First-principles data

Hf2C [P42/mnm, #136] by PW91 → density of electronic states g(E) within roughly 0.4 eV on either side of the Fermi level 0.576 states/eV per atom
ordered GaSe0.5S0.5, nanosheet, 2L, θ = 180°, Se atop Ga by LDA (remark: doubtful) → ionisation energy 5.93 eV
ordered Sc0.5In0.5BN2 [P3m1, #156], superlattice, 2/2 stacking by GGA-PBE (remark: doubtful: it includes the strain energy of another functional's geometry) → enthalpy of formation -0.25 eV atom⁻¹
GaAlAs2 [Pmc21] by PET-OMat-S (machine-learned potential) → volume per atom 23.7 A^3/atom